Task: estimate the vdW-DF-C09 result for LiNbO3-type lithium tantalate(11-20) (10.3 Å film).
Answer: E_vac − E_VBM 6.84 eV

Q: What does r2SCAN meta-GGA give for the (001) surface of RuIn3 (P42/mnm) (10.9 Å film)?
A: The mean nearest-neighbour distance is 2.677 Å, the film thickness t from the outermost nuclear positions is 10.56 Å and the minimum nearest-neighbour distance is 2.635 Å.

Q: What does SevenNet-0 (machine-learned potential) give for the (111) surface of Au (Fm-3m) (11.8 Å film)?
A: The surface energy γ is 0.72 J/m2.
In experiments on Au (fcc, Fm-3m), the mean surface energy is 1.4 J/m² (solid surface tension).

Q: What does DFT (PBE) give for WC-type niobium nitride(11-20) (7.4 Å film)?
A: The E_vac − E_F is 4.06 eV.
In experiments on NbN (phase not stated), the work function is 3.92 eV.

Q: What does r2SCAN meta-GGA give for orthorhombic K2PbPCl (Cmmm, #65)?
A: The formation energy from the elements is -0.79 eV atom⁻¹.

Task: estimate the PBE0@PBE result for orthorhombic SnSiO4(010) (Cmmm, #65) (12.9 Å film).
Answer: theoretical minimum direct band gap 4.115 eV

Task: estimate the PET-OMAD-S (machine-learned potential) result for neutral nitrogen on the carbon site (N_C) in rhombohedral HfZrCN (R3m, #160) (under +2% of biaxial strain in the (0001) plane, 28-atom cell, from the pure elements).
Answer: ΔE_f -1.77 eV

Q: What does PET-MAD-S 1.6 (machine-learned potential) give for rocksalt indium nitride(001) (7.0 Å film)?
A: The surface energy γ is 0.94 J/m2.

Q: What does DFT-LDA give for trigonal ZrSSe (P3m1, #156)?
A: The volume is 22.4 Å³/atom.

Task: estimate the WC result for alpha-quartz silica.
Answer: theoretical largest E_g near the Fermi energy 5.651 eV and theoretical HOMO-LUMO gap 5.651 eV
Measurements on it find a band gap of 9.0 eV (quartz, approximate).

Task: estimate the r2SCAN meta-GGA result for 4H-zinc sulfide(10-10) (10.0 Å film).
Answer: CBM depth below vacuum 3.73 eV
Measurements on ZnS (zincblende, F-43m) find an electron affinity of 3.9 eV.

Q: What does DFT (PBE) give for chlorine replacing carbon (Cl_C) (next to 2 Nb and 4 Ta) in monoclinic TaNbC (tantalum niobium carbide) (P2/m, #10) (under +1% of biaxial strain in the (001) plane ({10-10} on the underlying hexagonal axes), 25% Cl)?
A: The D(E) averaged from about 0.4 eV below to about 0.4 eV above E_F is 0.491 states/eV per atom.